Crystal, Symmetry, Functional, Result
hexagonal ScMgAg intermetallic, P-62m, r²SCAN, Sc 3d orbital occupancy per atom 1.9; DOS-weighted average of E − EF over occupied Sc 3d states -1.27 eV; Ag 4d orbital occupancy per atom 9.8; DOS-weighted average of E − EF over occupied Ag 4d states -5.42 eV
orthorhombic thallium rhodium protactinium sulfide (TlRhPaS3), Cmcm, r²SCAN, Tl 6s orbital occupancy per atom 1.9; DOS-weighted average of E − EF over occupied Tl 6s states -5.07 eV; Tl 6p orbital occupancy per atom 0.9; Rh 4d orbital occupancy per atom 8.1; DOS-weighted average of E − EF over occupied Rh 4d states -2.49 eV; Pa 6d orbital occupancy per atom 2.9
monoclinic scandium zirconium telluride (Sc2ZrTe4), C2/m, r2SCAN+rVV10, Te 5p orbital occupancy per atom 4.6; DOS-weighted average of E − EF over occupied Te 5p states -3.51 eV
monoclinic C12H16Cl4N2Pd, C2/m, r2SCAN+rVV10, C 2p orbital occupancy per atom 2.8; normalized first moment of the occupied C 2p projected density of states about the VBM -5.44 eV; Cl 3p orbital occupancy per atom 5.5; normalized first moment of the occupied Cl 3p projected density of states about the VBM -2.00 eV